Calculated properties

Q: What does r2SCAN give for Sr$_2$ScSbO$_6$ (I4/m) ((110) plane strained biaxially by +1.6%, remaining dimensions unchanged)?
A: The theoretical lowest direct band-gap energy E$_{dir}$ is 4.228 eV.

Q: What does PET-MAD-S 1.6 (machine-learned potential) give for Zr2Pt2GeSn (R3m)?
A: The formation enthalpy is -1.11 eV/atom.